Crystal	System	Theory	Remark	Vertical ionization energy [eV]	Adiabatic ionisation energy [eV]	EA_adiab [eV]	First VDE of the corresponding monoanion [eV]
gaseous CrCp(NH2)	name: amido(cyclopentadienyl)chromium	PBE0-D3(BJ)//ωB97X-D3(BJ)	not checked against measurements	6.83	6.52	0.30	1.12